V4ZnGeC2 (P-6m2), (11-20) surface, 7.3 Å film
functional: MVS
work function φ: 4.0 eV

Ag4 Al1 Au5 (P4/mmm), (110) slab, film thickness 4.2 Å
functional: LDA
work function φ: 4.9 eV

Li8 Pb3 (C2/m), (110) slab, film thickness 12.1 Å
functional: r²SCAN
work function φ: 3.3 eV

rock-salt ScAs (Fm-3m), (001) surface, 8.1 Å film
functional: LDA
work function φ: 4.4 eV

MgAg3ZnGa (P21/m), (100) surface, 14.8 Å film
functional: HSE06
work function φ: 4.1 eV

Ga5 Rh6 Sc1 (Cmmm), (010) slab, film thickness 12.8 Å
functional: optB88-vdW
work function φ: 5.1 eV

HfZr3Nb (P-1), (010) surface, 21.0 Å film
functional: optB88-vdW
work function φ: 4.1 eV

Hf2 Mo1 Ru1 (P4/mmm), (110) slab, film thickness 11.4 Å
functional: HSE06
work function φ: 4.3 eV

Au4 Pt1 (I4/m), (101) slab, film thickness 10.3 Å
functional: BEEF-vdW
work function φ: 5.4 eV

Ca2 Cd1 Pt2, (010)-oriented slab, about 9 Å thick, with gold in place of the outermost platinum
functional: BLYP
work function φ: 3.0 eV

Au1 Cu3 Pd2 (P4/mmm), (110) slab, film thickness 6.4 Å
functional: PBEsol
work function φ: 5.2 eV

Ba2 Ca3 Sr2 (P-1), (010) slab, film thickness 17.0 Å
functional: HSE06
work function φ: 2.7 eV